Relaxed structures from a DFT study of Te on Ge's site at the Lomer edge dislocation in Ge (Fd-3m)

They can include metastable forms and reference structures, such as a clean host or a free molecule. Learned potentials proposed many of the starting structures, and made any amorphous part.

The defect in the dipole's cell (Ge559Te), relaxed in r2SCAN:
560
Lattice="19.962 -20.1924 -2.0262 19.9653 20.1924 1.9898 0 0 16.0607" pbc="T T T"
Ge 20.062 -18.036 -0.018
Ge 18.179 -16.555 -0.018
Ge 22.163 -16.589 -0.021
Ge 20.49 -12.275 -0.019
Ge 24.506 -12.265 -0.024
Ge 16.584 -12.224 -0.014
Ge 12.658 -12.099 -0.012
Ge 10.646 -10.773 -0.01
Ge 14.66 -10.775 -0.014
Ge 18.556 -10.803 -0.016
Ge 22.498 -10.822 -0.022
Ge 26.573 -10.838 -0.025
Ge 8.653 -6.78 -0.009
Ge 12.641 -6.78 -0.013
Ge 16.511 -6.618 -0.015
Ge 20.377 -6.5 -0.022
Ge 24.41 -6.454 -0.026
Ge 28.614 -6.265 -0.002
Ge 32.716 -6.33 -0.048
Ge 10.646 -5.479 -0.01
Ge 6.793 -5.269 -0.008
Ge 14.502 -5.271 -0.013
Ge 18.339 -5.06 -0.017
Ge 22.31 -5.033 -0.022
Ge 26.386 -4.957 -0.04
Ge 34.869 -4.962 -0.027
Ge 30.724 -4.781 0.04
Ge 9.4 -1.314 -0.01
Ge 11.888 -1.315 -0.011
Ge 5.651 -0.821 -0.005
Ge 15.63 -0.82 -0.017
Ge 1.631 -0.745 -0.004
Ge 19.639 -0.74 -0.024
Ge 23.644 -0.68 -0.045
Ge 37.534 -0.693 -0.036
Ge 33.456 -0.582 -0.013
Ge 19.71 -19.442 1.992
Ge 22.342 -15.155 1.987
Ge 18.361 -15.138 1.99
Ge 20.397 -13.702 1.988
Ge 24.43 -13.733 1.984
Ge 16.515 -13.597 1.993
Ge 10.647 -9.436 1.998
Ge 14.659 -9.435 1.994
Ge 18.554 -9.408 1.992
Ge 22.496 -9.369 1.985
Ge 26.578 -9.332 1.982
Ge 30.625 -9.321 1.979
Ge 8.636 -8.109 1.999
Ge 12.657 -8.11 1.996
Ge 16.582 -7.988 1.993
Ge 20.48 -7.925 1.989
Ge 24.498 -7.919 1.984
Ge 28.593 -7.814 1.98
Ge 10.645 -4.178 1.998
Ge 6.884 -3.909 2
Ge 14.403 -3.912 1.996
Ge 18.119 -3.645 1.991
Ge 22.031 -3.61 1.987
Ge 25.898 -3.57 1.983
Ge 35.133 -3.503 1.975
Ge 30.883 -3.173 1.976
Ge 8.878 -2.602 1.998
Ge 12.41 -2.602 1.997
Ge 5.219 -2.218 2.003
Ge 16.063 -2.218 1.993
Ge 19.968 -2.143 1.99
Ge 23.874 -2.075 1.988
Ge 37.267 -2.119 1.971
Ge 33.192 -2.045 1.974
Te 27.936 -1.871 1.987
Ge 8.281 1.974 2.001
Ge 13.004 1.975 1.994
Ge 4.118 2.115 2.005
Ge 17.163 2.119 1.99
Ge 21.174 2.168 1.987
Ge 36.076 2.213 1.974
Ge 25.106 2.271 1.986
Ge 28.822 2.609 1.98
Ge 32.372 2.576 1.98
Ge 10.642 3.247 1.998
Ge 6.311 3.501 2.001
Ge 14.971 3.503 1.994
Ge 19.076 3.611 1.99
Ge 23.038 3.671 1.987
Ge 26.821 3.915 1.982
Ge 34.381 3.882 1.978
Ge 30.61 4.165 1.98
Ge 8.626 7.838 1.999
Ge 12.674 7.835 1.996
Ge 16.755 7.922 1.992
Ge 20.762 7.928 1.988
Ge 24.669 7.98 1.984
Ge 28.599 8.096 1.982
Ge 10.651 9.348 1.998
Ge 14.692 9.346 1.993
Ge 18.755 9.375 1.99
Ge 22.697 9.399 1.985
Ge 26.596 9.421 1.983
Ge 24.75 13.577 1.982
Ge 16.864 13.731 1.986
Ge 20.884 13.695 1.986
Ge 22.919 15.132 1.987
Ge 18.952 15.156 1.99
Ge 30.721 -4.778 3.917
Ge 20.063 -18.035 3.999
Ge 18.181 -16.553 3.999
Ge 22.164 -16.588 3.995
Ge 20.491 -12.274 3.996
Ge 24.506 -12.265 3.992
Ge 16.584 -12.224 4
Ge 12.658 -12.099 4.003
Ge 10.647 -10.772 4.005
Ge 14.661 -10.775 4.002
Ge 18.555 -10.803 3.999
Ge 22.498 -10.822 3.993
Ge 26.573 -10.838 3.989
Ge 8.653 -6.78 4.008
Ge 12.641 -6.78 4.004
Ge 16.51 -6.618 4.002
Ge 20.377 -6.5 3.998
Ge 24.411 -6.454 3.993
Ge 28.614 -6.264 3.962
Ge 32.713 -6.327 4.002
Ge 10.647 -5.479 4.005
Ge 6.793 -5.27 4.007
Ge 14.502 -5.271 4.003
Ge 18.339 -5.06 3.998
Ge 22.31 -5.034 3.996
Ge 26.387 -4.957 4.006
Ge 34.868 -4.961 3.976
Ge 9.399 -1.314 4.006
Ge 11.888 -1.315 4.005
Ge 5.652 -0.821 4.012
Ge 15.629 -0.82 4.001
Ge 1.631 -0.745 4.014
Ge 19.638 -0.739 4.003
Ge 23.643 -0.678 4.02
Ge 37.534 -0.693 3.98
Ge 33.456 -0.583 3.963
Ge 7.874 0.558 4.01
Ge 13.409 0.559 4.003
Ge 3.779 0.697 4.014
Ge 17.497 0.704 4.001
Ge 21.51 0.767 4.001
Ge 35.65 0.817 3.985
Ge 25.453 0.909 4.029
Ge 29.364 1.312 3.973
Ge 31.873 1.258 3.975
Ge 10.646 4.784 4.006
Ge 6.443 4.964 4.009
Ge 14.848 4.964 4.003
Ge 18.908 5.041 3.999
Ge 22.879 5.078 4
Ge 34.469 5.249 3.983
Ge 26.742 5.268 3.995
Ge 30.61 5.466 3.987
Ge 8.597 6.318 4.007
Ge 12.694 6.318 4.005
Ge 16.822 6.457 4.001
Ge 20.845 6.505 3.998
Ge 24.731 6.611 3.993
Ge 28.614 6.767 3.99
Ge 32.609 6.762 3.985
Ge 14.701 10.846 4.003
Ge 18.765 10.823 3.999
Ge 22.703 10.792 3.993
Ge 26.599 10.76 3.991
Ge 24.676 12.209 3.991
Ge 16.77 12.274 4.001
Ge 20.777 12.272 3.996
Ge 12.7 12.37 4.004
Ge 23.126 16.549 3.995
Ge 19.192 16.587 3.998
Ge 21.265 18.038 3.995
Ge 27.647 -0.377 4.187
Ge 19.697 -19.444 6.005
Ge 22.343 -15.154 6.003
Ge 18.362 -15.136 6.006
Ge 20.398 -13.701 6.004
Ge 24.43 -13.732 5.999
Ge 16.515 -13.597 6.007
Ge 10.648 -9.437 6.014
Ge 14.659 -9.437 6.011
Ge 18.553 -9.41 6.008
Ge 22.496 -9.37 6.002
Ge 26.582 -9.325 5.991
Ge 30.62 -9.318 5.991
Ge 8.637 -8.11 6.015
Ge 12.657 -8.111 6.012
Ge 16.582 -7.989 6.01
Ge 20.479 -7.928 6.006
Ge 24.496 -7.92 6.002
Ge 28.594 -7.794 5.978
Ge 10.646 -4.177 6.013
Ge 6.876 -3.909 6.015
Ge 14.415 -3.91 6.011
Ge 18.155 -3.644 6.006
Ge 22.125 -3.602 6.005
Ge 26.233 -3.484 6.002
Ge 34.982 -3.501 5.986
Ge 30.658 -3.265 5.951
Ge 8.875 -2.601 6.014
Ge 12.416 -2.603 6.013
Ge 5.203 -2.219 6.018
Ge 16.085 -2.218 6.008
Ge 20.024 -2.151 6.007
Ge 24.033 -2.107 6.012
Ge 37.173 -2.111 5.986
Ge 28.225 -1.991 6.015
Ge 33.013 -1.973 5.983
Ge 8.281 1.974 6.017
Ge 13.005 1.975 6.011
Ge 4.118 2.115 6.021
Ge 17.164 2.12 6.009
Ge 21.175 2.17 6.012
Ge 36.079 2.215 5.989
Ge 25.097 2.27 6.045
Ge 28.83 2.592 5.996
Ge 32.377 2.568 5.983
Ge 10.642 3.248 6.014
Ge 6.311 3.502 6.017
Ge 14.972 3.503 6.012
Ge 19.077 3.611 6.009
Ge 23.036 3.676 6.019
Ge 26.827 3.902 5.998
Ge 34.381 3.882 5.988
Ge 30.614 4.157 5.99
Ge 8.627 7.838 6.014
Ge 12.674 7.836 6.013
Ge 16.756 7.921 6.01
Ge 20.763 7.928 6.006
Ge 24.669 7.98 6.001
Ge 28.6 8.097 5.998
Ge 10.651 9.348 6.012
Ge 14.693 9.346 6.012
Ge 18.756 9.374 6.008
Ge 22.698 9.399 6.002
Ge 26.597 9.421 5.999
Ge 24.75 13.577 6
Ge 16.862 13.733 6.014
Ge 20.884 13.695 6.007
Ge 22.919 15.132 6.001
Ge 18.951 15.156 6.004
Ge 20.059 -18.036 8.012
Ge 18.178 -16.554 8.012
Ge 22.162 -16.589 8.009
Ge 20.491 -12.274 8.012
Ge 24.508 -12.262 8.005
Ge 16.582 -12.227 8.017
Ge 12.657 -12.103 8.019
Ge 10.648 -10.774 8.021
Ge 14.659 -10.778 8.018
Ge 18.554 -10.805 8.015
Ge 22.498 -10.821 8.009
Ge 26.575 -10.833 8.001
Ge 8.651 -6.779 8.022
Ge 12.642 -6.779 8.019
Ge 16.514 -6.617 8.017
Ge 20.384 -6.498 8.012
Ge 24.42 -6.45 8.007
Ge 28.566 -6.294 7.998
Ge 32.674 -6.309 7.994
Ge 10.646 -5.478 8.02
Ge 6.788 -5.269 8.023
Ge 14.504 -5.271 8.019
Ge 18.346 -5.062 8.014
Ge 22.323 -5.037 8.011
Ge 26.394 -4.956 8.006
Ge 34.832 -4.958 7.996
Ge 30.62 -4.766 7.99
Ge 9.4 -1.313 8.021
Ge 11.89 -1.314 8.02
Ge 5.645 -0.822 8.026
Ge 15.642 -0.822 8.015
Ge 1.618 -0.747 8.028
Ge 19.667 -0.744 8.015
Ge 23.702 -0.688 8.016
Ge 37.51 -0.695 7.995
Ge 27.812 -0.55 8.012
Ge 33.407 -0.563 7.994
Ge 7.871 0.557 8.024
Ge 13.416 0.557 8.017
Ge 3.772 0.696 8.028
Ge 17.513 0.699 8.014
Ge 21.548 0.753 8.011
Ge 25.578 0.828 8.014
Ge 35.632 0.819 7.997
Ge 29.364 1.301 8.002
Ge 31.859 1.293 8.001
Ge 10.645 4.784 8.022
Ge 6.442 4.965 8.025
Ge 14.848 4.965 8.019
Ge 18.909 5.042 8.016
Ge 22.878 5.081 8.023
Ge 34.469 5.247 7.996
Ge 26.747 5.264 8.006
Ge 30.612 5.46 8
Ge 8.596 6.319 8.022
Ge 12.693 6.317 8.021
Ge 16.822 6.458 8.018
Ge 20.845 6.508 8.018
Ge 24.735 6.608 8.008
Ge 28.617 6.764 8.004
Ge 32.608 6.76 7.999
Ge 14.706 10.834 8.03
Ge 18.766 10.823 8.017
Ge 22.705 10.79 8.011
Ge 26.6 10.76 8.008
Ge 24.678 12.207 8.008
Ge 16.77 12.268 8.018
Ge 20.779 12.268 8.013
Ge 12.707 12.35 8.022
Ge 23.098 16.55 8.01
Ge 19.124 16.591 8.013
Ge 21.224 18.038 8.01
Ge 19.697 -19.444 10.019
Ge 22.343 -15.153 10.016
Ge 18.361 -15.137 10.02
Ge 20.397 -13.702 10.018
Ge 24.432 -13.73 10.014
Ge 16.514 -13.598 10.026
Ge 10.647 -9.436 10.028
Ge 14.659 -9.436 10.024
Ge 18.554 -9.409 10.022
Ge 22.497 -9.369 10.016
Ge 26.574 -9.333 10.013
Ge 30.613 -9.322 10.01
Ge 8.636 -8.109 10.03
Ge 12.657 -8.11 10.026
Ge 16.583 -7.989 10.024
Ge 20.481 -7.926 10.019
Ge 24.497 -7.917 10.015
Ge 28.585 -7.812 10.011
Ge 10.646 -4.177 10.028
Ge 6.875 -3.908 10.03
Ge 14.418 -3.909 10.026
Ge 18.162 -3.643 10.02
Ge 22.14 -3.6 10.017
Ge 26.258 -3.492 10.013
Ge 34.966 -3.499 10.006
Ge 30.626 -3.24 10.01
Ge 8.875 -2.601 10.028
Ge 12.417 -2.603 10.027
Ge 5.2 -2.22 10.033
Ge 16.09 -2.22 10.022
Ge 20.035 -2.154 10.02
Ge 24.056 -2.112 10.017
Ge 37.163 -2.112 10.002
Ge 28.235 -1.975 10.014
Ge 32.996 -1.973 10.006
Ge 8.279 1.974 10.031
Ge 13.008 1.973 10.024
Ge 4.115 2.114 10.035
Ge 17.172 2.117 10.021
Ge 21.191 2.161 10.016
Ge 25.142 2.23 10.016
Ge 36.072 2.216 10.004
Ge 28.835 2.591 10.01
Ge 32.382 2.585 10.01
Ge 10.643 3.245 10.028
Ge 6.31 3.501 10.031
Ge 14.976 3.5 10.025
Ge 19.09 3.603 10.019
Ge 23.066 3.649 10.018
Ge 26.834 3.9 10.012
Ge 34.385 3.891 10.008
Ge 30.611 4.161 10.01
Ge 8.625 7.839 10.03
Ge 12.671 7.837 10.027
Ge 16.758 7.917 10.03
Ge 20.759 7.934 10.02
Ge 24.673 7.978 10.015
Ge 28.603 8.093 10.013
Ge 14.695 9.337 10.032
Ge 10.646 9.351 10.025
Ge 18.753 9.376 10.024
Ge 22.7 9.396 10.017
Ge 26.6 9.419 10.014
Ge 24.744 13.579 10.014
Ge 16.842 13.737 10.023
Ge 20.871 13.698 10.019
Ge 22.909 15.132 10.017
Ge 18.932 15.157 10.019
Ge 20.063 -18.035 12.025
Ge 18.181 -16.553 12.026
Ge 22.164 -16.588 12.023
Ge 20.49 -12.275 12.026
Ge 24.507 -12.263 12.023
Ge 16.583 -12.225 12.032
Ge 12.658 -12.1 12.033
Ge 10.647 -10.773 12.035
Ge 14.66 -10.776 12.031
Ge 18.555 -10.804 12.03
Ge 22.498 -10.823 12.023
Ge 26.575 -10.834 12.024
Ge 8.651 -6.779 12.037
Ge 12.641 -6.779 12.033
Ge 16.514 -6.617 12.031
Ge 20.384 -6.498 12.026
Ge 24.42 -6.45 12.022
Ge 28.566 -6.294 12.024
Ge 32.674 -6.309 12.021
Ge 10.646 -5.478 12.036
Ge 6.788 -5.269 12.037
Ge 14.504 -5.271 12.033
Ge 18.346 -5.062 12.028
Ge 22.323 -5.037 12.024
Ge 26.394 -4.956 12.021
Ge 34.832 -4.958 12.016
Ge 30.62 -4.766 12.028
Ge 9.4 -1.313 12.036
Ge 11.89 -1.315 12.035
Ge 5.645 -0.822 12.041
Ge 15.641 -0.821 12.029
Ge 1.618 -0.747 12.043
Ge 19.666 -0.744 12.026
Ge 23.702 -0.687 12.018
Ge 37.51 -0.695 12.01
Ge 27.812 -0.551 12.017
Ge 33.408 -0.563 12.017
Ge 7.871 0.556 12.039
Ge 13.416 0.557 12.031
Ge 3.771 0.696 12.042
Ge 17.512 0.699 12.027
Ge 21.547 0.754 12.023
Ge 25.578 0.828 12.018
Ge 35.632 0.819 12.01
Ge 29.364 1.301 12.019
Ge 31.859 1.293 12.018
Ge 10.645 4.782 12.035
Ge 6.442 4.964 12.039
Ge 14.848 4.964 12.031
Ge 18.915 5.034 12.025
Ge 22.88 5.079 12.012
Ge 34.469 5.247 12.02
Ge 26.749 5.262 12.019
Ge 30.612 5.459 12.021
Ge 8.596 6.317 12.036
Ge 12.692 6.318 12.034
Ge 16.83 6.446 12.03
Ge 20.847 6.504 12.02
Ge 24.736 6.606 12.021
Ge 28.617 6.762 12.021
Ge 32.608 6.759 12.018
Ge 14.691 10.849 12.033
Ge 18.76 10.825 12.03
Ge 22.701 10.792 12.023
Ge 26.599 10.76 12.02
Ge 24.675 12.208 12.021
Ge 16.76 12.274 12.032
Ge 20.773 12.271 12.026
Ge 12.68 12.374 12.034
Ge 23.093 16.55 12.025
Ge 19.115 16.59 12.028
Ge 21.218 18.037 12.025
Ge 19.71 -19.443 14.032
Ge 22.342 -15.155 14.032
Ge 18.36 -15.138 14.036
Ge 20.397 -13.702 14.033
Ge 24.43 -13.733 14.029
Ge 16.515 -13.597 14.04
Ge 10.647 -9.437 14.043
Ge 14.659 -9.435 14.039
Ge 18.553 -9.409 14.036
Ge 22.495 -9.371 14.03
Ge 26.582 -9.326 14.033
Ge 30.62 -9.319 14.028
Ge 8.636 -8.11 14.044
Ge 12.657 -8.111 14.041
Ge 16.582 -7.989 14.038
Ge 20.479 -7.927 14.033
Ge 24.496 -7.921 14.027
Ge 28.594 -7.794 14.044
Ge 10.646 -4.177 14.043
Ge 6.876 -3.909 14.045
Ge 14.415 -3.91 14.04
Ge 18.154 -3.644 14.035
Ge 22.124 -3.601 14.03
Ge 26.233 -3.483 14.024
Ge 34.983 -3.5 14.025
Ge 8.875 -2.601 14.043
Ge 12.416 -2.603 14.042
Ge 5.203 -2.22 14.048
Ge 16.084 -2.218 14.037
Ge 20.023 -2.151 14.034
Ge 24.032 -2.107 14.023
Ge 37.174 -2.111 14.018
Ge 28.226 -1.992 14.013
Ge 33.013 -1.973 14.029
Ge 8.28 1.974 14.046
Ge 13.005 1.974 14.038
Ge 4.118 2.115 14.049
Ge 17.164 2.12 14.032
Ge 21.176 2.167 14.025
Ge 36.079 2.215 14.018
Ge 25.098 2.269 13.987
Ge 28.831 2.591 14.026
Ge 32.377 2.568 14.037
Ge 10.642 3.246 14.042
Ge 6.311 3.501 14.045
Ge 14.972 3.502 14.038
Ge 19.08 3.607 14.034
Ge 23.037 3.674 14.017
Ge 26.828 3.901 14.027
Ge 34.381 3.882 14.028
Ge 30.614 4.157 14.031
Ge 8.625 7.837 14.044
Ge 12.672 7.836 14.041
Ge 16.76 7.914 14.031
Ge 20.764 7.925 14.03
Ge 24.67 7.979 14.026
Ge 28.6 8.096 14.026
Ge 14.696 9.335 14.033
Ge 10.647 9.35 14.046
Ge 18.757 9.371 14.034
Ge 22.699 9.397 14.028
Ge 26.597 9.42 14.028
Ge 24.744 13.579 14.028
Ge 16.842 13.738 14.039
Ge 20.872 13.698 14.034
Ge 22.909 15.132 14.032
Ge 18.932 15.157 14.036
Ge 30.66 -3.266 14.067
Ge 27.649 -0.38 15.843
Ge 13.41 0.559 16.046
Ge 17.497 0.704 16.04
Ge 21.513 0.765 16.035
Ge 35.65 0.817 16.023
Ge 25.455 0.907 16.005
Ge 29.365 1.312 16.049
Ge 31.874 1.258 16.045
Ge 10.645 4.783 16.05
Ge 14.847 4.964 16.046
Ge 18.908 5.041 16.041
Ge 22.879 5.077 16.034
Ge 34.469 5.248 16.032
Ge 26.742 5.268 16.03
Ge 30.61 5.466 16.033
Ge 12.693 6.317 16.049
Ge 16.821 6.457 16.045
Ge 20.845 6.505 16.04
Ge 24.73 6.611 16.035
Ge 28.613 6.766 16.034
Ge 32.609 6.762 16.031
Ge 14.707 10.832 16.035
Ge 18.768 10.82 16.04
Ge 22.705 10.79 16.036
Ge 26.599 10.76 16.035
Ge 24.677 12.207 16.036
Ge 12.708 12.348 16.045
Ge 16.771 12.266 16.042
Ge 20.779 12.268 16.039
Ge 23.098 16.55 16.04
Ge 19.124 16.591 16.044
Ge 21.224 18.038 16.04
Ge 7.874 0.558 16.053
Ge 3.779 0.697 16.056
Ge 6.442 4.964 16.054
Ge 8.596 6.318 16.052
